First-principles data

crystal	space group	system	theory	result
C2GaPTi4	No. 187	-	r²SCAN	electronic density of states at the Fermi level N(E_F) 0.50 per eV per atom
CsTlBr2	R-3m	-	r2SCAN+rVV10	computed bandgap 3.49 eV
potassium protactinium uranium sulfide K2PaU2S6	No. 12	-	r2SCAN+rVV10	DOS effective mass m_d* of the conduction band 0.87 m_e; effective density of states at the conduction band edge at 300 K 2e+19 cm^-3; spacing of the two lowest conduction bands in the spin channel of the CBM 0.18 eV; opposite-spin CB edge relative to the overall CB minimum 0.49 eV; effective mass of holes 12 m_e; valence band DOS mass 9.7 m_e
sodium copper gold arsenide Na4CuAuAs2	No. 12	-	r²SCAN	mean atomic volume 21.4 Å^3/atom
Cs2Y2Bi2S	I4/mmm	-	r2SCAN+rVV10	Cs-site V_zz -3.60 ×10²¹ V/m²; η of the EFG at Cs 0.00; absolute value of the nuclear quadrupole coupling constant of cesium 0.298 MHz; highest nuclear quadrupole resonance frequency of cesium 0.064 MHz; Y-site V_zz -7.71 ×10²¹ V/m²; η of the EFG at Y 0.98
GdMo2O9Sb	No. 15	-	r²SCAN	DOS effective mass m_d* of the conduction band 3.0 m_e; effective density of states at the conduction band edge at 300 K 1.3e+20 cm^-3; spacing of the two lowest conduction bands in the spin channel of the CBM 0.00 eV; opposite-spin CB edge relative to the overall CB minimum 0.02 eV; effective mass of holes 14 m_e; valence band DOS mass 8.7 m_e
potassium lithium indium bromide K2LiInBr6	No. 14	-	r2SCAN+rVV10	shortest In–Br bond length 2.68 Å; shortest Li–Br bond length 2.72 Å; shortest K–Br bond length 3.25 Å
C5H5CuIN3O	No. 15	-	r2SCAN+rVV10	incompressibility 17 GPa
B6Ba2CaO12	No. 148	-	r²SCAN	Pugh's ratio B/G 2.17; longitudinal acoustic velocity 5.01 km/s; v_t 2.68 km/s; average speed of sound 2.99 km/s; Debye temperature θ_D 384 K; theoretical minimum κ_L 1.1 W m⁻¹ K⁻¹
Ti-Rh-Ir compound TiRh6Ir	No. 225	-	r²SCAN	ħω_p (intraband, unscreened) 7.32 eV; lowest bulk plasmon energy 9.33 eV; quasi-static Q_LSPR (−ε_1/ε_2) at 633 nm 0.79; total solar absorptance of an opaque surface 23 %; light transmittance τ_v of a 10 nm layer 11 %; absorptive part ε_2 of the interband dielectric function averaged from 800 to 2500 nm 76
Ti7O13	P-1	-	r2SCAN+U shifted to the HSE06 gap	refractive index n (λ → ∞) 2.58; electronic contribution to the dielectric constant 6.64; index of refraction at 589 nm 2.06; zero-frequency electronic birefringence Δn(0) 0.466; refractive-index anisotropy at 589 nm 0.827; photon energy hν at the 1 per micron onset of direct absorption 1.39 eV
Rb3CmO4	No. 13	-	r²SCAN	hole band mass in a direction inclined at 18° to [001] 1.0 m_e; m* of holes at 18° from the normal to (100) 5.1 m_e
barium rhodium iridium oxide Ba2RhIrO6	No. 12	-	r²SCAN	average atomic basin volume of barium from Bader analysis 21.8 Å³; average atomic basin volume of rhodium from Bader analysis 11.5 Å³; average atomic basin volume of iridium from Bader analysis 11.4 Å³; average atomic basin volume of oxygen from Bader analysis 12.0 Å³
Ba-Sr-Au-Al compound BaSrAuAl	No. 160	-	r2SCAN+rVV10	average atomic basin volume of barium from Bader analysis 43.7 Å³; average atomic basin volume of strontium from Bader analysis 40.5 Å³; average atomic basin volume of gold from Bader analysis 43.0 Å³; average atomic basin volume of aluminum from Bader analysis 22.5 Å³
Ti4Ni2O	Fd-3m	-	r²SCAN	electronic density of states at the Fermi level N(E_F) 0.64 per eV per atom
CCo2P2Sr2	No. 12	-	r²SCAN	shortest Co–C bond length 1.74 Å; shortest Co–P bond length 2.25 Å; shortest Sr–C bond length 2.75 Å
Co4SnSe8	F-43m	-	r²SCAN	bandgap (r2SCAN, SOC not included) 0.51 eV
YSc2InO	P4/mmm	-	r²SCAN	occupation n_5p per In atom 2.7; occupied In 5p band centre relative to E_F -2.32 eV; occupation n_2p per O atom 4.9; occupied O 2p band centre relative to E_F -6.85 eV
C11H10Cl2N4OZn	No. 43	-	r2SCAN+rVV10	electron effective mass along a 6.4 m_e; conduction-band effective mass along b 17 m_e; c-axis electron effective mass 28 m_e
nickel tin sulfide Ni3SnS4	No. 5	-	r²SCAN	occupation n_3d per Ni atom 8.7; occupied Ni 3d band centre relative to E_F -2.14 eV; occupation n_5s per Sn atom 1.3; occupied Sn 5s band centre relative to E_F -8.53 eV; occupation n_5p per Sn atom 2.0; occupation n_3p per S atom 4.7
cesium actinium plutonium sulfide Cs2AcPuS4	No. 10	-	r2SCAN+rVV10	Pu magnetic moment 4.77 μ_B
Ti-Ta-Mn compound Ti4TaMn	No. 12	-	r²SCAN	DOS at the Fermi level (SOC included) 0.72 per eV per atom; E_coh (SOC) 4.90 eV atom⁻¹
C7H14BiNO2S2	No. 4	-	r2SCAN+rVV10	mean atomic volume 10.1 Å^3/atom
HgKS3Sb	No. 15	121Sb Mössbauer parameters	r2SCAN+rVV10	Sb isomer shift relative to InSb -2.91 mm/s; antimony nuclear quadrupole coupling e²Qq 12.68 mm/s; Sb-site V_zz -28.9 ×10²¹ V/m²; η of the EFG at Sb 0.08